DFT results

formula & space group & theory & remark & result \\
\hline
bismuth tellurochloride/WSTe van der Waals heterostructure & - & HSE06 with r²SCAN's spin-orbit shift & unreliable, as it has next to no gap & theoretical bandgap of WSTe 1.65 eV; theoretical bandgap of BiTeCl 1.54 eV \\
Ni$_{2}$N (dinickel nitride) & P4/mmm, tetragonal & r²SCAN & - & volume 9.3 A^3/atom \\
Hg0.25Mg0.75S0.875Te0.125/GaAs0.1875P0.375Sb0.4375 on Ge0.9375Sn0.0625(110) & - & HSE06 with spin–orbit coupling & this method failed a lab check: barrier for electrons & conduction band discontinuity ΔE$_{c}$ (positive if higher in GaAs$_{0.1875}$P$_{0.375}$Sb$_{0.4375}$) 0.384 eV \\
R-3m AgInO2(01-12) on Fm-3m PbS(100) & - & r²SCAN+rVV10 & - & separation work 0.697 J/m2; smallest cross-interface atomic separation 2.40 Å; interfacial dipole 0.394 eV \\
orthorhombic calcium titanate & Pnma, orthorhombic & r²SCAN+rVV10 & - & adhesion energy per unit area on Ag(111) calculated with r2SCAN+rVV10 0.70 J/m2; γ$_{int}$ with Ag(111) (r²SCAN+rVV10) 1.87 J/m2; wetting ratio with the silver (111) surface calculated using r2SCAN with the rVV10 van der Waals correction 0.30 \\
chromium monosilicide/InGaP$_{2}$(001) Schottky contact & - & r²SCAN & - & specific interfacial energy 1.53 J/m2 \\
interface of In$_{0.625}$Al$_{0.375}$As$_{0.9375}$Sb$_{0.0625}$ with AlGaSb (Al content 87.5%) (substrate: GaSb(001)) & - & HSE06 with spin–orbit coupling & - & conduction band discontinuity ΔE$_{c}$ (positive if higher in Al$_{0.875}$Ga$_{0.125}$Sb) 0.938 eV; valence band discontinuity ΔE$_{v}$ (positive if higher in In$_{0.625}$Al$_{0.375}$As$_{0.9375}$Sb$_{0.0625}$) -0.285 eV; theoretical bandgap of In$_{0.625}$Al$_{0.375}$As$_{0.9375}$Sb$_{0.0625}$ 0.742 eV; theoretical bandgap of Al$_{0.875}$Ga$_{0.125}$Sb 1.39 eV \\
calcium iodide/hafnium disulfide van der Waals heterostructure & - & HSE06 with r²SCAN's spin-orbit shift & - & theoretical bandgap of HfS$_{2}$ 2.01 eV; theoretical bandgap of CaI$_{2}$ 4.65 eV \\
orthorhombic Ru$_{2}$Si(001)/monoclinic gallium(III) selenide (010) stack & - & r²SCAN+rVV10 with HSE06 band edges & this method failed a lab check: a barrier's change between two metals on one substrate & Schottky barrier Φ$_{n}$ 1.02 eV; Schottky barrier Φ$_{p}$ 1.04 eV \\
orthorhombic aluminum titanate (010)/cubic gallium antimonide (110) heterojunction & - & r²SCAN+rVV10 with HSE06 band edges & - & valence band discontinuity ΔE$_{v}$ (positive if higher in Al$_{2}$TiO$_{5}$) -4.13 eV; conduction band discontinuity ΔE$_{c}$ (positive if higher in Al$_{2}$TiO$_{5}$) -0.0225 eV \\
hexagonal Zr$_{2}$InN(0001) on a cubic rhodium(111) substrate & - & r²SCAN+rVV10 & - & separation work 5.91 J/m2; smallest cross-interface atomic separation 2.49 Å; V$_{CPD}$ -0.677 eV \\
Fm-3m MgO(100) on Pm-3m CsBr(100) & - & r²SCAN+rVV10 & - & separation work 0.207 J/m2; smallest cross-interface atomic separation 2.89 Å; interfacial dipole 0.285 eV \\